HSE06 predicts that an N dangling bond (backed by two Si) near the interface of nitrided SiO2 on Si(001) (1.9 Å into the amorphous SiO2 from interface 2, total charge +1, reaction: N-H → bare N + H in a nearby bond) (remark: one path at one site in one model; a carrier stays in the bands, so the reacting atoms have another charge; not checked against measurements) has an energy barrier from the initial state to the transition state of 3.90 eV, an E_a,rev of 0.78 eV and a ΔE = E_final − E_initial of 3.13 eV.
HSE06 predicts that O-vacancy defect near the interface of an amorphous La2O3 film on amorphous SiO2 (0.5 Å into the amorphous La2O3 from interface 1, total charge +1, reaction: H in the O vacancy → the vacancy + H on a nearby anion) (remark: one path at one site in one model; may include a change elsewhere in the stack; not checked against measurements) has an energy barrier from the initial state to the transition state of 1.26 eV, an E_a,rev of 0.89 eV and a ΔE = E_final − E_initial of 0.37 eV.